Simulation summary

Ag2HgSnS4 (space group Pmn21, orthorhombic), (110) surface plane by r2SCAN+rVV10 (remark: perhaps lowered by a distortion) → surface energy 0.31 J/m2
Ti3P-type Nb3Si (space group P42/n, tetragonal), (130) surface plane by r2SCAN → surface energy 2.45 J/m2
tetragonal pentamolybdenum trisilicide (space group I4/mcm, tetragonal), (411) surface plane by r2SCAN → surface energy 2.58 J/m2
Fe5Co2 (space group R-3m, rhombohedral), (21-37) surface plane by r2SCAN → surface energy 2.86 J/m2
LaSbO4 (space group P21/c), (210) surface by r2SCAN → surface energy 1.18 J/m2
Sc6Pd5 (space group Immm, orthorhombic), (011) surface plane by r2SCAN → surface energy 1.38 J/m2
SrZnF4 (space group C2/c, monoclinic), (111) surface plane by r2SCAN → surface energy 0.33 J/m2
K2NdP5O15 (space group Cc, monoclinic), (11-1) surface plane by r2SCAN → surface energy 0.70 J/m2
Sc6Ni2Cd (space group Immm), (111) surface, no spin by r2SCAN → surface energy 1.38 J/m2
Ag2CdGeTe2Se2 (space group C2), (11-1) surface by r2SCAN → surface energy 0.25 J/m2
BeGeN2 (space group I-42d), (110) surface by r2SCAN+U → surface energy 2.32 J/m2
PbNi2InO6 (space group R3), (10-17) surface by r2SCAN → surface energy 1.21 J/m2